Compound; Space group; System; Theory; Remark; Result
hydroxylated α-quartz SiO₂(0001) with 9.7 geminal silanols per nm²; -; etch step (*O)2Si(OH)2 + HBr(g) → (*O)2SiBr(OH) + H2O(g) (HBr replacing OH), 1.44 nm² cell; RPBE//r2SCAN+rVV10; r2SCAN+rVV10 missed its lab check on barriers; "ΔE‡ relative to the adsorbed state 1.18 eV; TS energy relative to separated reactants 1.28 eV; E_a,rev (from the adsorbed products) 0.55 eV; overall activation energy with desorption included, taken as the largest climb from any state to a later one 1.28 eV"
the gas-phase reaction Al(CH2CHCH2)I2 → Al(CH2CHCH2)I + I; -; -; a collision-limit estimate on PBE0-D3(BJ) with Lindemann falloff; not checked against measurements; upper bound on the rate constant as log10(k/s⁻¹), 300 °C, 100 Pa N₂ -12.3
gaseous SnMeCl3⁺; -; doublet, cation of: trichloro(methyl)tin; ωB97X-D3(BJ); -; "zero point energy (ZPE) 1.032 eV; lowest harmonic vibrational frequency 83 cm-1; highest harmonic frequency 3251 cm-1"
amorphous HfO₂ with 6.7 OH/nm²; -; "tricarbonyl(trimethylenemethane)ruthenium adsorbed on a full inhibitor layer of acetic acid (bound by AcOH + OH* → C2H3O2* + H2O; 6.7 per nm²), less one molecule per cell,, 1.19 nm² cell"; HSE06-D3(BJ)//r2SCAN+rVV10; "not checked against measurements; one patch of a glass that a learned potential made"; molecular ΔE_ads (negative for binding) -0.56 eV
polar o-phase (Pca21) Hf₀.₅Zr₀.₅O₂ (100) film with 6 layers of metal ions and vacuum on both sides; -; polar axis c, Hf and Zr in alternate planes, at +3% biaxial strain, bare; HSE06 on r2SCAN+rVV10 geometries; "not checked against measurements; it may have no barrier to the lower form; only metastable; the k-mesh can miss a band edge"; "χ (bulk CBM, P⁺ surface) 3.63 eV; electron affinity χ of the negatively poled surface, referenced to the bulk conduction band minimum 3.11 eV"
the gas-phase dissociative electron attachment e⁻ + ZrF(NH2) → ZrF⁻ + NH2; -; -; B2GP-PLYP-D3(BJ)//ωB97X-D3(BJ); "not checked against measurements; a ground state's spin is unsure; spin-contaminated"; E_th (thermochemical, 0 K) 3.59 eV
bulk SiGe (F-43m) in which 3.12% of the silicon sites are occupied by gallium (impurity density 7.3×10²⁰ cm⁻³); -; ordered alloy, periodic array of neutral dopants, at the undoped r2SCAN lattice, no spin-orbit coupling; LAK on r2SCAN geometries; the same calculation in HSE06 missed its lab check; "hole optical mass from rigid-band filling of the pure host to the same carrier concentration 0.334 m_0; unscreened plasma energy of the undoped host in the rigid-band approximation at the same hole concentration 1.74 eV"
cubic ruthenium aluminide; Pm3̄m; large monolayer island on the Al-ended (100) surface, unreconstructed, Wulff shape at 0 K from the step along [010] and the step along [011]; LDA on rescaled PBEsol geometries; the same calculation in r2SCAN+rVV10 missed its lab check; "island width ratio w_max/w_min 1.10; island perimeter fraction of [010]-oriented steps 46 %; island perimeter fraction of [011]-oriented steps 54 %"
O at the asymmetric 35.4° grain boundary (1 -4 1)/(-11 -4 5) (Σ27) in bcc Mo; -; lowest arrangement found, 6.33 solute atoms per nm²; PBEsol + Landauer transport; "the same calculation in r2SCAN missed its lab check on pure metals' clean boundaries; the solute changed the boundary's structure"; "solute-induced increase in specific grain boundary resistance 0.258 fΩ m²; RA product 1.17 fΩ m²; ⟨R⟩ for electrons impinging from the (1 4̄ 1) grain 59.8 %; ⟨R⟩ for electrons impinging from the (1̄1 4̄ 5) grain 59.2 %; G/A (Landauer) 0.5101 ×10¹⁵ S/m²"
aniline adsorbed on bare θ-TaN(0001), ending in Ta; -; coverage 1.12 per nm², intact; rev-vdW-DF2; the surface is metastable, as it has a lower form; closest bonding distance of adsorbate C to surface Ta 2.12 Å
amorphous InGaZnO₄ with a low mass density of 4.75 g cm⁻³; -; Ga atom (bonded to 4 O at 1.78 to 1.86 Å), defect-free, quenched sample 3; LAK on r2SCAN geometries; "such values missed their lab check; a learned potential made the glass"; ⁷¹Ga QCC (C_Q) -13.1 MHz
clean TiN(100); -; "reaction WCl5 → WCl4* + Cl* at a full inhibitor layer of acetylacetone (enol) (bound by Hacac → C5H7O2* + ½ H2; 3.4 per nm²), less one molecule per cell,, 1.78 nm² cell, gas at 10 Pa"; transition-state theory on rev-vdW-DF2//r2SCAN+rVV10; "not checked against measurements; from a constrained structure, not a true saddle; its electronic state is in doubt; with estimated vibrations"; "log10 of the net rate per site in s⁻¹ at 250 °C, for this reaction in the absence of competing ones 4.1; log10 of the net rate per site in s⁻¹ at 400 °C, for this reaction in the absence of competing ones 4.0; log10 of the net rate per site in s⁻¹ at 550 °C, for this reaction in the absence of competing ones 4.0"
cyclo[CH(O)CHCH₂CH₂CHCH]_ads → cyclo[CH(O)CHCH₂CHCHCH]_ads + H_ads at the rhodium (211) surface; -; -; r2SCAN+rVV10//rev-vdW-DF2; "not checked against measurements; the slab's lower magnetic state isn't used"; reaction energy with each species adsorbed separately -0.61 eV
loss of a neutral Al atom on electron ionization of gaseous Al(NH₃) to leave NH₃⁺ and 2 free electrons; -; -; CCSD(T)//ωB97X-D3(BJ); "not checked against measurements; a structure keeps a stray imaginary mode"; E_th (thermochemical, 0 K) 10.62 eV
nitrogen-on-oxygen substitutional defect in amorphous indium-gallium-zinc oxide (In:Ga:Zn molar ratio of 1:4:1); -; at an O site originally bonded to Ga at 1.82 Å, Zn at 1.96 Å, In at 2.08 Å; DFT-r2SCAN; "a learned potential made the glass; not checked against measurements, and a related check on crystals missed; one site in one model"; (+/−) transition level above the valence band 0.70 eV
amorphous Al₂O₃ with 7.2 OH/nm²; -; "MoOCl4 adsorbed on a full inhibitor layer of aniline (bound by aniline + OH* → C6H6N* + H2O; 4.5 per nm²), 1.11 nm² cell, gas at 10 Pa"; transition-state theory on rev-vdW-DF2//r2SCAN+rVV10; "not checked against measurements; one patch of a glass that a learned potential made; the adsorbed precursor is ionized, so this holds only at about one per cell; the slab has a lower form; with estimated vibrations"; log10 of the fractional coverage of physisorbed or chemisorbed intact molecules in equilibrium with the gas at 400 °C, not counting reactions -8.3
face-centered cubic iridium; -; substitutional Au dopant; DFT-PBEsol; this method missed its lab check; one third of the trace of the isotropic elastic dipole tensor, Tr(P)/3 (positive if the defect expands the lattice) 6.5 eV
bare Cu(111) slab; -; reaction SiH3(NiPr2) → SiH2(NiPr2)* + H* (SiH3(NiPr2) = (diisopropylamino)silane), 0.88 nm² cell, gas at 10 Pa; transition-state theory on optB88-vdW//r2SCAN+rVV10; "r2SCAN+rVV10 missed its lab check on sticking probabilities; no saddle was found"; log10 of the fraction of impinging molecules that react at 250 °C 0.0
Si(100)-(2×1), with one OH and one H on each dimer, and every OH on the same side of the row, after replacing 2.5 OH per nm² by F; -; removal of one surface atom as SiF2(g), 1.18 nm² cell; HSE06//r2SCAN+rVV10; "not checked against measurements; an upper bound"; lowest removal energy found among the sites, with any ligands supplied by the surface 5.09 eV
gas-phase ion-pair dissociation e⁻ + MoOClBr → MoClBr⁺ + O⁻ + e⁻; -; -; r2SCAN-D4//ωB97X-D3(BJ); not checked against measurements; E_th (thermochemical, 0 K) 13.68 eV
N in place of O at the 180° domain wall on (100) in tetragonal PbTiO3; -; with a and b clamped to SrTiO3, charge -1, defect at (0.5, 0.5, 0) of the non-polar parent's cell, one defect per 65 Å² of wall, wall moving held flat; r2SCAN+rVV10; "not checked against measurements; uncorrected for its images' field, which can attract the wall"; "E_b (wall step through the defect, easier direction) 0.232 eV; barrier to the wall stepping through the defect in the less favourable direction 0.233 eV; highest overall energy barrier for domain-wall motion past the defect in the easier direction 0.467 eV; overall barrier to wall passage through the defect, higher-barrier direction 0.468 eV"
C; Fd-3m; O on C's site at the 90° Shockley partial, Burgers vector 1/6⟨112⟩, line along ⟨110⟩, glide plane (111), core structure: glide set, with the double-period reconstruction, one defect per 10.1 Å of line; DFT-r2SCAN; not checked against measurements; "ε(+1/0) − E_VBM,bulk at the core 0.65 eV; ε(0/-1) − E_VBM,bulk at the core 2.57 eV; +1/0 charge-state transition energy in the bulk crystal, away from the dislocation, referenced to the bulk valence band edge 1.48 eV; 0/-1 charge-state transition energy in the bulk crystal, away from the dislocation, referenced to the bulk valence band edge 3.55 eV"
indium gallium oxide (amorphous, 1 In per 5 Ga); -; hydroxyl's O at interstitial H (charge +1); r2SCAN ΔSCF; "a learned potential made the glass; without the cell's charged background, about 0.2 eV higher per unit of positive charge; some sites include a lasting rearrangement of the glass"; "mean O 1s binding energy of 8 sites minus that of all O atoms in the defect-free film 1.39 eV; O 1s chemical shift with respect to the average O 1s binding energy in the defect-free film, lowest of 8 sites 1.05 eV; maximum ΔE_B(O 1s) over 8 sites, referenced to the mean for O in the defect-free film 1.70 eV; site-averaged O 1s CLS in 2-fold gallium coordination (4 sites, site BE minus mean O BE in the defect-free film) 1.42 eV; mean core-level binding-energy shift ΔE_B of O 1s (3 sites bonded to 1 In and 1 Ga, zero at the O average of the defect-free film) 1.44 eV"
O⁺ elimination from WO₂I₂⁺ in vacuum to yield WOI₂; -; -; ωB97M-V//ωB97X-D3(BJ); not checked against measurements; ΔE of dissociation at 0 K 10.39 eV
Mo(NH)Cl(ad) → Mo(NH)(ad) + Cl(ad) on β-Mo₂N(001) (Mo/N-terminated); -; -; harmonic transition-state theory on rev-vdW-DF2; "this method missed its lab check on barriers; the program warned about an electronic state"; lg(k_rev/s⁻¹) at 300 °C, site-normalised, unit coverages 10.8
surface reaction CHNH₂(a) → NH₂(a) + CH(a) over Ni-terminated Ni₂Si(100) (δ phase, axes b < a < c); -; -; harmonic transition-state theory on RPBE//rev-vdW-DF2; -; "log10 k_fwd (s⁻¹) at 200 °C -0.4; log10 k_fwd (s⁻¹) at 300 °C 2.0; log10 k_fwd (s⁻¹) at 400 °C 3.7; lg(k_rev/s⁻¹) at 300 °C, site-normalised, unit coverages -0.1"
Zr3Al; Pm-3m; interstitial Zr; PBEsol + defect scattering theory; "not checked against measurements; a host atom left its site as it relaxed"; dρ_0/dc (c → 0) 61.4 μΩ cm per at.%
tetragonal zirconia; -; Re substitutional on Zr; G0W0@r2SCAN + r2SCAN relaxation energies; "spin-orbit coupling matters here, and is left out; less sure for a partly filled d or f shell; the host's gap may be too narrow; not converged with the cell's size; not checked against measurements"; "(3+/2+) triple donor level above the valence band 2.12 eV; (0/−) acceptor level above the valence band 4.75 eV"
Si₀.₅Ge₀.₅(100)-(2×1) with H-capped dimers (one H per dimer atom) and adsorbed SiBr₄; -; coverage 0.82 per nm², intact; HSE06-D3//r2SCAN+rVV10; "not checked against measurements; one random arrangement of the alloy"; binding energy to the surface (negative if bound) -0.62 eV
Li2Rh3B2; Pbam; r2SCAN structure, axes c < a < b; r2SCAN + spin-orbit coupling; -; "ρ₀λ product along a (constant mean free path approximation) 24.4 ×10⁻¹⁶ Ω m²; product of bulk resistivity and electron mean free path for current along b, with constant mean free path 27.9 ×10⁻¹⁶ Ω m²; product of bulk resistivity and electron mean free path for current along c, with constant mean free path 18.3 ×10⁻¹⁶ Ω m²; ρλ product (constant mean free path, from the direction-averaged conductivity) 22.8 ×10⁻¹⁶ Ω m²"
Ia-3 In₂O₃ containing 1.9×10²¹ Sn atoms/cm³ in place of 6.25% of the In atoms; -; periodic array of neutral dopants, site beside 6 O, at the undoped r2SCAN lattice, site symmetry -3, no spin-orbit coupling; HSE06 on r2SCAN geometries; "not checked against measurements; another form is close in energy, and other methods may prefer it"; "relative band velocity at E_F (doped/undoped, with the dopant-array band-folding correction) 1.03; unfolded-band spectral weight at k_F 98 %; Sn character of the band at the Fermi surface 4.8 %; host band weight on the substitution site before doping (at the Fermi surface) 3.4 %"
Ta; Im-3m; step along [1-10] on the (110) surface, unreconstructed, one layer high, from the vicinal (5 5 -2) surface with terraces 8.2 Å wide; DFT-PBEsol; such dipoles came out smaller than the few measured ones; step-edge dipole p_step per unit cell along the step (positive if the work function drops) 0.558 D